Crystal & Case & Functional & Remark & Quadrupole interaction constant eQV_zz/h for zirconium-91 [MHz] & EFG asymmetry parameter η \\
\hline
monoclinic ZrO₂ & interstitial F complexed with interstitial H, charge -1, spin 1/2, about C1 symmetry, nucleus: Zr with 7 O at 2.08 to 2.27 Å, 3.24 Å from the atom with the most spin & HSE & not checked against measurements; this charge is never the stable one & -15.9 & 0.24 \\